DFT results

compound  symmetry  functional  lattice constant a [Å]  lattice constant c [Å]
InAlZnSe4  #82  r2SCAN  5.592  11.51